Calculated properties

DFT-r2SCAN predicts that Li7Sb (P-6m2) has an electronic density of states near the Fermi level (within about 0.2 eV) of 0.264 states/eV per atom.
DFT-r2SCAN predicts that Sr2ZnO2Cl2 (I4/mmm, no. 139) (remark: without LO-TO splitting) has a highest Γ-point phonon frequency of 501 cm-1.
DFT-r2SCAN predicts that Na6OTe2 (P-3m1, no. 164) has an effective mass of electrons of 0.24 m_e.
DFT-r2SCAN gives Be2Al2Si2P5N (P1, no. 1) (-1.2% uniaxial strain parallel to [100]) (remark: doubtful) a mean high-frequency relative permittivity of 8.576 and a n_avg (long-wavelength limit, mean over directions) of 2.929.
HISS gives Na2HgSiS4 (I-42m) a calculated direct band gap of 3.428 eV, a direction-averaged hole mass mh (harmonic mean) of 1.253 m_e, an isotropic shear modulus μ (Hill approximation) of 10.50 GPa, a Young's modulus (Voigt–Reuss–Hill average) of 29.14 GPa, an elastic stiffness c11 of 56.80 GPa and an elastic stiffness c12 of 43.22 GPa.
rev-vdW-DF2 gives MgAg6Al (P4/mmm, no. 123) an electronic density of states near the Fermi level (within about 0.2 eV) of 0.278 states/eV per atom.
DFT-HSE06 gives V3NbRu2 (P4/mmm, no. 123) a calculated energy gap of 0.00 eV.
DFT-PBEsol gives Sc2Zr2SiGe3As4 (Fmm2, no. 42) a formation energy per atom of -0.73 eV per atom.
DFT-PBEsol predicts that YPt2Pd (P4/mmm, no. 123) has a Debye temperature ΘD from the average sound velocity of 300.7 K.
DFT-PBEsol predicts that V2Ag3Zn (P4/mmm, no. 123) (in the unit cell of V2Pt3Zn) has a calculated energy gap of 0.00 eV.
SCAN+rVV10 gives In4SSe (C2/m, no. 12) an atomic volume of 26.1 Å³ per atom.
TM predicts that ZrTaSi (P4/nmm) has a calculated energy gap of 0.00 eV.
PET-OMat-S (machine-learned potential) gives Zr4CN3 (I4/mmm, no. 139) a formation energy per atom of -1.63 eV per atom.
DFT-PBEsol predicts that chalcopyrite CuAlSe2 (I-42d) (+1% biaxial strain in the (100) plane) (remark: without LO-TO splitting) has a highest Γ-point phonon frequency of 358 cm-1.
DFT-PBEsol predicts that In4AlGaP4Sb2 (P1) has a formation energy per atom of -0.19 eV per atom.
DFT-HSE06 gives CsNaAuBi (Ama2, no. 40) a calculated direct band gap of 0.851 eV.
DFT-r2SCAN gives Y3Lu5O4 (C2, no. 5) a volumetric mass density of 8.812 g/cc, an average distance from each atom to its closest neighbor of 2.322 angstrom, a unit cell dimension a of 6.611 angstrom, a unit-cell edge length b of 10.41 angstrom, a lattice parameter c of 6.606 angstrom and a ∠(a, c) of the conventional cell of 91.29 degrees.
BEEF-vdW gives CuAu7Ag2 (C2, no. 5) an electronic density of states near the Fermi level (within about 0.4 eV) of 0.275 states/eV per atom and an enthalpy of mixing ΔH_mix from the Immm end members Au4Ag and Cu4Ag of -4.006 meV atom⁻¹.
DFT (LDA) gives Ca4BiSe2I (I4/mmm, no. 139) an elastic stiffness c13 of 14.48 GPa, an elastic stiffness c33 of 95.57 GPa, an elastic stiffness c44 of 21.11 GPa, a ν_VRH of 0.229, a longitudinal wave velocity of the polycrystalline aggregate of 4.150 km/s and a polycrystalline transverse sound velocity of 2.460 km/s.
DFT-r2SCAN gives Li2TlSb (Fm-3m) a unit cell dimension a of 7.035 angstrom, a volumetric mass density of 6.486 g/cc and an average distance from each atom to its closest neighbor of 3.046 angstrom.
DFT-PBEsol predicts that ZnCd2Te3 (Cmc2_1, no. 36) has an atomic volume of 31.9 Å³ per atom.
DFT-r2SCAN predicts that Mg2Cd3SSe4 (Imm2, no. 44) has a calculated energy gap of 1.84 eV.
DFT-PBEsol gives Pb3ZnSTe3 (R3m, no. 160) (in the unit cell of Pb3CdSTe3) (remark: doubtful: this method may have relaxed the cell to another structure than the given one; without LO-TO splitting) a highest Γ-point phonon frequency of 180 cm-1.
DFT-HSE06 predicts that Sn4O (Pm-3m) has a K0 of 64 GPa.